First-principles data

Q: What does HSE06 (partly with r2SCAN force constants) + T-matrix and Boltzmann transport give for aluminum replacing zinc (Al_Zn) in ZnInGaO₄ (IGZO) (R3m) (ordered cell, q = +1, no phonon-electron scattering, n_def = 1e20 cm⁻³, isotropic average) (remark: the same calculation in r2SCAN missed its lab check on dopants that give free carriers; the real, disordered material conducts heat much less well)?
A: The lattice thermal conductivity at 300 K (with only the defect's mass change) is 24.3 W/(m K).

Q: What does HSE06 (partly with r2SCAN force constants) + T-matrix and Boltzmann transport give for a carbon interstitial defect (Cᵢ) in elemental silicon-I (neutral charge state, defect density 1×10²⁰ cm⁻³) (remark: the same calculation in r2SCAN missed its lab check; rough, as its electronic state depends on the k-points; rough, as an atom is too loosely held to be harmonic)?
A: The lattice thermal conductivity at 300 K (with only the defect's force-constant change, as if it had no mass) is 70.8 W/(m K).

Task: estimate the r2SCAN + T-matrix and Boltzmann transport result for chromium replacing silicon (Cr_Si) in β-trisilicon tetranitride (1×10^20 uncharged defects per cm³, each with 2 unpaired electrons, mean over directions) (remark: this method missed its lab check; leaves out scattering by the defect's spin or reorientation; this method makes the pure crystal's conductivity far too high).
Answer: lattice thermal conductivity at 300 K (free paths limited by boundaries to 20 nm) 18.6 W/(m K), lattice thermal conductivity at 300 K (free paths limited by boundaries to 100 nm) 36.8 W/(m K) and lattice thermal conductivity at 300 K (free paths limited by boundaries to 1000 nm) 67.3 W/(m K)

Q: What does PBEsol (partly with r2SCAN force constants) + T-matrix and Boltzmann transport give for an arsenic interstitial defect (Asᵢ) in zinc-blende carborundum (q = +5, without phonon-carrier scattering) (remark: the same calculation in r2SCAN missed its lab check on dopants that give free carriers; the defect's scattering is probably a little low; may not be converged in the phonon mesh; rough, as it's largely extrapolated to long waves)?
A: The lattice thermal conductivity at 300 K (1e21 defects/cm³) is 55.6 W/(m K).